{"formula": "low-density SiO2 glass", "case": "one HCl molecule", "xc": "transition-state theory on r²SCAN on r²SCAN+rVV10 geometries", "remark": "not checked against measurements; the glass is a bond-switching model; uncertain by an order of magnitude or more; a real film may be far more permeable; in some cells the top is approximate, as no saddle converged", "base-10 logarithm of the dilute-gas permeability P in mol/(m s Pa) at 200 °C, median across 5 cells": -17.2, "base-10 logarithm of the dilute-gas permeability P in mol/(m s Pa) at 400 °C, median across 5 cells": -16.5, "base-10 logarithm of the dilute-gas permeability P in mol/(m s Pa) at 900 °C, median across 5 cells": -15.7}
{"formula": "porous carbon-doped oxide (SiCOH) with a methyl-to-silicon ratio of 2:3 (Si27C18O45H54 supercell)", "case": "one H2O molecule, diffusion bottleneck in a single cell, its center 1.65 Å from the closest atom of the guest-free glass, closest contact d(H···H) = 2.36 Å", "xc": "transition-state theory on r²SCAN+rVV10", "remark": "this method missed its lab check on average over such films; the glass is a bond-switching model; may hold only below about 10^5 Pa; a lower path may be missing; uncertain by an order of magnitude or more; a real film may be far more permeable", "base-10 logarithm of the gas permeability of that cell in mol/(m·s·Pa) at 25 °C in the dilute limit": -11.2}